[HSE06] TaOF3 in Cmcm: calculated least direct gap = 4.82 eV
[DD-RSH-CAM with spin-orbit coupling] tetragonal CsAuF₃ in I4/mmm: calculated excess of the least direct gap over the band gap by DD-RSH-CAM = 0.02 eV
[r²SCAN+rVV10] KNa3InBr5 in I4mm: energy of formation = -1.6 eV per atom
[r²SCAN+rVV10] rhombohedral Na₂SnGeBr₆ in R3: volume = 32 Å³ per atom
[r²SCAN, from the optical spectrum] orthorhombic NiGe₂ in Cmce: plasma energy of the free electrons = 5.27 eV
[PBEsol] trigonal Ac₂C₂I in P3₁21: density = 7.97 g/cm³, states at Fermi level = 0.39 per eV per atom
[r²SCAN+rVV10] cubic Cu₃ZnScTe₄ in P4̄3m: volume = 25 Å³ per atom
[PBEsol with the coupling to phonons] tetragonal CaNi₂Ge₂ in I4/mmm: Sommerfeld coefficient γ = 9.95 mJ/(mol K²)
[r²SCAN] trigonal ScGa₃Al₂ in P3̄m1: width of the hyperbolic range of photon energy = 0.00 eV, chroma C* = 0.00, lightness L* = 90, redness a* = 0.00, yellowness b* = 0.00, least plasma energy over polarisations = 3.66 eV
[r²SCAN] trigonal Cu₂Al₃ in P3̄m1: density = 4.74 g/cm³, energy above competing phases = 29 meV/atom, states at Fermi level = 0.20 per eV per atom
[PBEsol, Reuss's bound at 300 K] monoclinic VP₂ in C2/m: Reuss bulk modulus at 300 K by PBEsol = 161.6 GPa
[r²SCAN] tetragonal AgGaGeSe₄ in I4̄ (remark: without LO-TO splitting): top optical phonon = 300 cm⁻¹